DFT (r2SCAN) predicts that a neutral Te interstitial in Sc3Te4 (Pbam) (28-atom cell, Sc-rich) has a formation energy of 4.61 eV.
DFT-PBEsol gives Zr2TaC2N (P3m1, No. 156) a density of states within about 0.2 eV of the Fermi level of 0.301 states/eV per atom, a shear modulus (Hill average) of 182.6 GPa, a Young's modulus (Hill average) of 447.9 GPa, an elastic constant C11 of 507.1 GPa, an elastic constant C12 of 142.0 GPa and an elastic constant C13 of 170.8 GPa.
BLYP gives a Zn atom occupying an Al lattice site in Ni2AlO4 (I4_1/amd, No. 141) (1 in 4) (remark: doubtful: it includes the strain energy of another functional's geometry) a substitution energy of 3.62 eV.
DFT-PBEsol predicts that a neutral F vacancy (site 1 of 3) in TiAgF6 (P-1) (32-atom cell) has a calculated widest gap near the Fermi level of 2.510 eV and a calculated gap between filled and empty levels of 0.000 eV.
r²SCAN+rVV10 gives Co4Ni3 (Immm, No. 71) a magnetic moment of 1.37 μB/atom.
DFT (LDA) predicts that a Bi atom occupying a Cr lattice site in cubic Laves phase NbCr2 (1 in 16) (remark: doubtful: it includes the strain energy of another functional's geometry) has a substitution energy of 1.63 eV.
hybrid DFT (HSE06) gives Li3MgW2Pd18 (I4mm, No. 107) a volume of 14.8 Å³/atom.
PET-OMat-S (machine-learned potential) predicts that a Pb atom occupying a Cu lattice site in ordered CuGa0.5Al0.5Te2 (I-42m, No. 121) (1 in 8) has a substitution energy of 1.23 eV.
DFT-PBEsol predicts that a neutral Ga vacancy (site 2 of 6) in Ga6Al2AsSb7 (P3m1) (48-atom cell) (remark: doubtful) has a net spin moment of the cell of 0.483 μB and a largest spin moment on one atom of 0.068 μB.
hybrid DFT (HSE06) gives Pb substituting for Ag in MgAg2SnS4 (P-42m) (1 in 8) a calculated widest gap near the Fermi level of 1.354 eV and a calculated gap between filled and empty levels of 0.000 eV.
WC predicts that WRh2(010) (Pnma, No. 62) (4.3 Å film) has a density of states within about 0.2 eV of the Fermi level of 1.193 states/eV per atom.
DFT-PBEsol predicts that neutral H in an interstitial position in Cs2HfBrI5 (I4mm, No. 107) (36-atom cell, from the pure elements) has a formation energy of 1.95 eV.
DFT-PBEsol gives a neutral La vacancy (site 3 of 3) in La5Ir2O12 (C2/m) (38-atom cell) a density of states within about 0.4 eV of the Fermi level of 0.455 states/eV per atom.
AM05 gives the (11-20) surface of ZrAuGa (P63mc) (6.5 Å film) a density of states within about 0.2 eV of the Fermi level of 0.971 states/eV per atom.
PET-MAD-S 1.6 (machine-learned potential) predicts that IrRh2Al3 (P4/mmm, No. 123) has an elastic constant C44 of 119.6 GPa, a Poisson's ratio (Hill average) of 0.247, a longitudinal speed of sound in a polycrystal of 5.741 km/s, a transverse speed of sound in a polycrystal of 3.328 km/s and an elastic Debye temperature of 463.9 K.
DFT-PBEsol predicts that an Au atom occupying a Pd lattice site in BaPdRhGe2 (I-4m2, No. 119) (1 in 5) has a density of states within about 0.4 eV of the Fermi level of 0.669 states/eV per atom.
TPSS gives KTlCl4(001) (I4_1/a, No. 88) (11.3 Å film) (remark: doubtful: it includes the strain energy of another functional's geometry) a surface energy of 0.03 J/m2.
HSE06+D3 gives a free-standing 2D crystal of InSiTe3 (P-31m, No. 162) (2 layers) an electron affinity of 4.34 eV.
DFT-PBEsol predicts that a neutral N-site vacancy (next to 4 In and 2 Sc) in YSc3In2N6 (P2/m, No. 10) (24-atom cell, from the pure elements) has a formation energy of 1.72 eV.
DFT (LDA) gives a Lu atom occupying a La lattice site in LaYIrZn (F-43m, No. 216) (1 in 8) (remark: doubtful: it includes the strain energy of another functional's geometry) a substitution energy of -0.60 eV.
DFT-PBEsol gives SrMg2Rh(001) (Cmcm, No. 63) (16.0 Å film) a surface energy of 0.81 J/m2.
hybrid DFT (HSE06) gives NaSe(11-20) (P6_3/mmc, No. 194) (4.7 Å film) a calculated smallest direct gap of 2.189 eV.
DFT-PBEsol predicts that SrAg2GaSn (Imm2, No. 44) has a volume of 22.7 Å³/atom.
DFT-PBEsol predicts that an Au atom occupying a Pt lattice site in Hf6PtGe2 (P31m, No. 157) (1 in 6) has a substitution energy of 1.26 eV.